Task: estimate the optB88-vdW result for an ultrathin sheet of monoclinic titanium trisulfide (P21/m) (1 layer).
Answer: formation enthalpy -1.19 eV atom⁻¹

Q: What does PBEsol give for L10 CoNi (P4/mmm)?
A: The formation enthalpy is 0.00 eV atom⁻¹.

Task: estimate the PBE+D3(BJ) result for monoclinic S2Se2SnTi (Pm).
Answer: formation enthalpy -0.79 eV atom⁻¹

Q: What does optB88-vdW give for Hf3SSe5 (R3)?
A: The formation enthalpy is -1.52 eV atom⁻¹.

Q: What does PET-OMat-S (machine-learned potential) give for orthorhombic AsGaIn2P2 (Imm2)?
A: The formation enthalpy is -0.28 eV atom⁻¹.

Task: estimate the PBE result for monoclinic InN6Sc2Y3 (Cm) (remark: doubtful: it includes the strain energy of another functional's geometry).
Answer: formation enthalpy -1.40 eV atom⁻¹

Task: estimate the MACE-MPA-0+D3(BJ) (machine-learned potential) result for Hf4Zr3TiS16 (P-3m1).
Answer: formation enthalpy -1.63 eV atom⁻¹

Task: estimate the LDA result for Bi2Nb2TeSe7 (Pm) (remark: doubtful: it includes the strain energy of another functional's geometry).
Answer: formation enthalpy -0.44 eV atom⁻¹

Task: estimate the TPSS result for a sheet of ScGaS3 (P3m1) (1 layer) (remark: doubtful: it includes the strain energy of another functional's geometry).
Answer: formation enthalpy -1.32 eV atom⁻¹

Task: estimate the LDA result for Ge2SSe (Pmn21) (remark: doubtful: it includes the strain energy of another functional's geometry).
Answer: formation enthalpy -0.28 eV atom⁻¹

Q: What does PBE give for trigonal C2PdRb2 (P-3m1) (remark: doubtful: it includes the strain energy of another functional's geometry)?
A: The formation enthalpy is 0.01 eV atom⁻¹.

Q: What does MACE-MPA-0+D3(BJ) (machine-learned potential) give for Zr2SnGeSi2N8 (Pm)?
A: The formation enthalpy is -0.79 eV atom⁻¹.